First-principles data

Compound	Method	log10 of the specific contact resistivity in Ω·cm²
P dopant occupying Si site 1 in plane 2 of an amorphous Ti₀.₅₀Si₀.₅₀ contact to Si (1 Ti and 4 Si nearest neighbors, sample 7)	a tunnelling model on HSE06 with spin–orbit coupling	-9.23
S substituting for Si in plane 2 (site 1, 4 Si neighbors) at the a-Ti₀.₅₀Si₀.₅₀/Si interface, sample 14	a tunnelling model on r2SCAN (VASP, unrelaxed)	-9.44